InAl₅Sb₂As₄ [Pm] | r2SCAN | mixing energy relative to InAl₅Sb₆ and InAl₅As₆ in the Pm structure: 39.61 meV per atom
InAl₅Sb₅As [Pm] | TPSS (remark: doubtful: it includes the strain energy of another functional's geometry) | mixing energy relative to InAl₅Sb₆ and InAl₅As₆ in the Pm structure: 10.75 meV per atom